1. Ti (space group P63/mmc), free-standing 1.16 nm thick (0001) film, 5 atomic layers, 300 K, current along [11-20], by projection on atomic spheres: r2SCAN (remark: magnetic here, unlike the bulk, perhaps spuriously; functionals differ widely on its moments) share of the ballistic conductance (layer 1 from the top) 21.0 %, share of the ballistic conductance (layer 2 from the top) 17.6 %, share of the ballistic conductance (layer 3 from the top) 22.8 %
2. amorphous gallium-zinc oxide (2:1 Ga:Zn), Ga atom (neighbours O at 1.83, 1.87 and 1.91 Å; H at 1.65 Å; nearest metal Zn at 2.89 Å; 1.65 Å from the defect) at an O vacancy holding one H (charge -1; as H on metal; the missing O was bonded to 2 Ga and 1 Zn; nearest metals Ga at 1.4 Å, Zn at 1.8 Å, Ga at 2.2 Å, Ga at 3.1 Å and Ga at 3.2 Å): r2SCAN ΔSCF (remark: not checked against measurements; a learned potential made the glass; metals trap two of the electrons; without the cell's charged background, about 0.2 eV higher per unit of positive charge) core-level Ga 2p binding-energy shift (relative to its element's mean in the defect-free film) 0.45 eV
3. a-InGaZnO4 cooled at a rate of 270 × 10¹² K/s, O atom (bonded to 1 In, 1 Ga and 1 Zn; 2.76 Å from the defect) at an O vacancy with one H 3.6 Å away (charge -1; as H on metal; the missing O was bonded to 2 In and 1 Ga; the metals nearest to the vacant site are Zn at 1.5 Å, In at 1.9 Å, Zn at 2.1 Å, Zn at 2.6 Å and Ga at 3.0 Å): r2SCAN (remark: not checked against measurements; a learned potential made the glass; metals trap two of the electrons, and in HSE06 such forms are almost never as stable as charge +1; includes a lasting rearrangement of the glass; without the cell's charged background, about 0.2 eV higher per unit of positive charge; with the core hole its sign may differ) initial-state O 1s binding-energy shift (relative to its element's mean in the defect-free film) 0.07 eV, initial-state O 1s binding-energy shift (relative to the same atom without the defect) -0.18 eV
4. Sb2Te3, Sb primary knock-on atom (PKA), tetradymite structure, bonded to 6 Te, 140-atom cell at 0 K, at r2SCAN+rVV10's lattice, kicked about 3° off the line of one of its bonds, away from that neighbour, 3° from pointing at a bonded neighbour, 127° from the c axis, on a line that passes 0.2 Å from the Te atom 3.2 Å ahead, one trajectory after a recoil of 22.6 eV: PBEsol on r2SCAN geometries (remark: not checked against measurements) potential energy over the perfect crystal's (at the trajectory's highest frame) 11.42 eV
5. Ni atom dissolved interstitially in amorphous AlN, charge +1, Fermi level at mid-gap, mean over cells' lowest sites: DD-PBE0 on r2SCAN geometries (remark: not checked against measurements; a learned potential made the glass) solution energy (against a free Ni atom) -2.90 eV
6. wurtzite GaN with Sr on 12.5% of the cation sites and Ge on 12.5% of the cation sites, stress-free, one quasi-random Ga36Sr6Ge6N48 cell, uniform polarization reversal through the layered hexagonal structure: r2SCAN+rVV10 volume per cation site (at the transition state) 24.31 Å³, c/a ratio (at the transition state) 1.394, computed band gap (at the transition state) 1.1 eV
7. bare TiN(100), surface Ti atom (bonded to 5 N, and to Br of the adsorbate; level with the adsorbate-free surface's top heavy atom) beside adsorbed atomic Br, coverage 0.86 per nm²: r2SCAN ΔSCF on r2SCAN+rVV10 geometries (remark: its lab check passed, but had no case like this; its calibration, in a metal, may not carry over) core-level Ti 2p3/2 binding energy (from the Fermi level, calibrated to one measured line) 455.17 eV
8. rhombohedral YOF (space group R-3m), Cd on Y's site: DD-RSH-CAM distance from the Cd atom to its nearest neighbour, O (charge -5) 2.63 Å, displacement of the Cd atom from the lattice site (charge -5) 0.61 Å
9. SiH3Cl* → SiH3* + Cl* step on Si-terminated t-MoSi2(112) at a (CH3)3CN precoverage of 2.4 nm⁻², 1.65 nm² cell: RPBE//rev-vdW-DF2 (remark: the barrier may be too low, as DFT didn't follow the whole path) reverse activation barrier from the separately adsorbed products 1.83 eV, energy of the transition state relative to the gas-phase reactant 1.85 eV
10. Ag atom dissolved interstitially in amorphous ZrSiO4, charge +1, Fermi level at mid-gap, mean over cells' lowest sites: HSE06 on r2SCAN geometries (remark: not checked against measurements; a learned potential made the glass) solution energy (against a free Ag atom) -2.09 eV
11. NiSi (space group Pnma), Be migration by the vacancy mechanism, on Si's site, paired with a vacancy of Si, axes b < a < c: PBEsol on r2SCAN geometries (remark: not checked against measurements; activation energies built on it missed their lab check) migration barrier (along [010]) 1.05 eV, upper bound on the migration barrier (in all three dimensions) 1.58 eV, top of the highest hop in which the guest moves (above the lowest guest-vacancy pair) 1.05 eV
12. α-cristobalite SiO2(101) surface with a single-silanol density of 4.9 nm⁻², reaction O-H* + CrCp2 → O-Cr(C5H5)* + CpH (first ligand exchange), 1.63 nm² cell: rev-vdW-DF2//r2SCAN+rVV10 (remark: not checked against measurements) adsorption energy before reaction (negative if bound) -0.61 eV, reaction energy (from the separated reactants to the separated products) 1.01 eV, reaction energy (from the separated reactants to the separated products, at the best site found) 0.44 eV, reaction energy (from the separated reactants to the adsorbed products, before desorption) -0.44 eV, desorption energy of the gaseous product 1.45 eV
13. Ge at the (11-24)[1-100] symmetric tilt grain boundary in hcp Ru, most stable interstitial site, one solute atom per 0.65 nm²: r2SCAN (remark: this method missed its lab check) segregation energy from a substitutional site in bulk Ru (negative if bound) -0.45 eV
14. hexagonal La2O3 (space group P-3m1), Ge–Ge defect pair (Ge_La–Ge_La), charge 0: r2SCAN (remark: such values missed their lab check) initial-state O 1s binding-energy shift from the perfect crystal (one atom 0.9 Å from the defect's centre) 1.13 eV, initial-state O 1s binding-energy shift from the perfect crystal (one atom 2.1 Å from the defect's centre) 0.80 eV, initial-state O 1s binding-energy shift from the perfect crystal (mean over 2 atoms 2.4 Å from the defect's centre) 0.45 eV, initial-state O 1s binding-energy shift from the perfect crystal (mean over 2 atoms 2.9 Å from the defect's centre) 0.95 eV, initial-state O 1s binding-energy shift from the perfect crystal (one atom 3.6 Å from the defect's centre, the lower in value of 2 sorts there) -0.23 eV, initial-state O 1s binding-energy shift from the perfect crystal (one atom 3.6 Å from the defect's centre, the higher in value of 2 sorts there) -0.17 eV
15. amorphous TeO2, reaction Te-O + H2O → Te-OH + H-O of one molecule with one Te-O bond, at one 1.86 Å bond picked as typical, with the attacked Te bonded to 4 O, and the leaving O to 2 Te at an angle of 156° to the bond: r2SCAN on r2SCAN+rVV10 geometries (remark: barely checked against measurements; a learned potential made the glass; other bonds change too; probably about 0.2 eV too low, to judge by coupled cluster on molecules) transition-state energy (relative to the free gas and the empty glass) 1.51 eV, activation barrier (from the molecule's lowest state beside the bond) 1.70 eV
16. orthorhombic Pmc2₁ MgZnO2 with Ta at 1.3×10²¹ cm⁻³ on 6.25% of Zn sites, ordered alloy, periodic array of neutral dopants, at the undoped r2SCAN lattice, site symmetry m, no spin-orbit coupling: r2SCAN (remark: not checked against measurements; another form is close in energy, and other methods may prefer it; its carriers are neither clearly free nor bound) band velocity relative to the undoped band's (corrected for the array's band folding, conduction band, at the level that one electron per dopant would reach) 0.80, spectral weight kept by the unfolded band (conduction band, at the level that one electron per dopant would reach) 63 %, share of the band on Ta (conduction band, at the level that one electron per dopant would reach) 15 %, share of the band on the replaced atom before doping (conduction band, at the level that one electron per dopant would reach) 1.9 %